Calculated properties

Q: What does r2SCAN+rVV10 give for the (10-14) surface plane of BaGa2I6 (R3) (remark: perhaps lowered by a distortion)?
A: The surface energy is 0.2 J/m2.

Q: What does r2SCAN give for the (0 1 0) surface plane of Ag2CdSnSeS3 (Cm) (remark: perhaps lowered by a distortion)?
A: The surface energy is 0.4 J/m2.

Q: What does r2SCAN give for the (10-11) surface plane of YFe3 (P6_3/mmc)?
A: The surface energy is 1.8 J/m2.

Task: estimate the r2SCAN+rVV10 result for the (1 0 3) surface plane of MgGa2GeN4 (I-42m).
Answer: surface energy 2.5 J/m2

Q: What does r2SCAN give for the (010) surface of Ca2Pt4Zn3 (Cmce)?
A: The surface energy is 1.3 J/m2.

Q: What does r2SCAN give for the (151) surface of Sc5Te2 (Cmcm)?
A: The surface energy is 0.9 J/m2.

Q: What does r2SCAN give for the (211) surface of Cd3Zn12RuSe16 (I-42m)?
A: The surface energy is 0.6 J/m2.

Q: What does r2SCAN give for the (1 0 0) surface plane of B1 KCl?
A: The surface energy is 0.1 J/m2.
Measurements on it find a surface energy of 0.11 J/m² ((100) face, 298 K).

Task: estimate the r2SCAN result for the (1 1 0) surface plane of Sr2HfO4 (P4_2/ncm).
Answer: surface energy 1.1 J/m2

Q: What does r2SCAN give for the (10-12) surface plane of BaPd6Ga4 (P-6m2)?
A: The surface energy is 1.1 J/m2.

Q: What does r2SCAN give for the (20-23) surface plane of HfZr (P-6m2)?
A: The surface energy is 1.9 J/m2.

Task: estimate the r2SCAN result for the (1 0 2) surface plane of AgCu7P8N16 (I-4) (remark: may be polar).
Answer: surface energy 1.6 J/m2

Q: What does r2SCAN give for the (1 1 1) surface plane of K4Au8Ga (C2/m)?
A: The surface energy is 0.5 J/m2.

Task: estimate the r2SCAN result for the (3 1 0) surface plane of Sr3Au4Al4 (I-43m).
Answer: surface energy 0.9 J/m2

Task: estimate the r2SCAN result for the (1 0 1) surface plane of MgHf5N5 (C2/m).
Answer: surface energy 1.7 J/m2

Q: What does r2SCAN give for the (20-21) surface plane of Ca3Au5 (P-62m)?
A: The surface energy is 0.8 J/m2.

Q: What does r2SCAN give for the (3 3 1) surface plane of Ca2Ir (Fm-3m)?
A: The surface energy is 0.8 J/m2.

Q: What does r2SCAN give for the (0 0 1) surface plane of Ag2PbGeS4 (Ama2)?
A: The surface energy is 0.3 J/m2.

Task: estimate the r2SCAN result for the (3 1 1) surface plane of Nb5Mo (C2/m).
Answer: surface energy 2.4 J/m2

Q: What does r2SCAN give for the (1 1 1) surface plane of monoclinic BiScO3?
A: The surface energy is 0.8 J/m2.

Task: estimate the r2SCAN result for the (10-11) surface plane of Pt9Ag17Sb (R3m).
Answer: surface energy 1.0 J/m2

Q: What does r2SCAN give for the (0 1 1) surface plane of YZr4N5 (Immm)?
A: The surface energy is 1.9 J/m2.

Task: estimate the r2SCAN result for the (201) surface of Pr2CdSi2 (P4/mbm).
Answer: surface energy 1.1 J/m2

Task: estimate the r2SCAN result for the (001) surface of Ti3MoC3 (Cmcm).
Answer: surface energy 1.8 J/m2

Task: estimate the r2SCAN result for the (101) surface of Y2SiTe (I41/amd).
Answer: surface energy 0.7 J/m2

Task: estimate the r2SCAN result for the (1 1 0) surface plane of Fe2Al3Si (P4mm).
Answer: surface energy 1.6 J/m2

Task: estimate the r2SCAN result for the (11-21) surface plane of Y3CuSiS7 (P6_3).
Answer: surface energy 0.8 J/m2

Task: estimate the r2SCAN+rVV10 result for the (1 0 1) surface plane of Ag2CdSiTe2S2 (C2).
Answer: surface energy 0.4 J/m2

Q: What does PBEsol give for the (1 0 0) surface plane of Ca3NiTi8F40 (P1)?
A: The surface energy is 0.1 J/m2.

Q: What does r2SCAN give for the (20-21) surface plane of CaCu5 (P6/mmm)?
A: The surface energy is 1.3 J/m2.

Task: estimate the r2SCAN result for the (0 2 1) surface plane of Ti5Ge4 (Pnma).
Answer: surface energy 1.9 J/m2

Task: estimate the r2SCAN+rVV10 result for the (1 0 0) surface plane of La3Pt8Ga3 (Pnnm).
Answer: surface energy 1.3 J/m2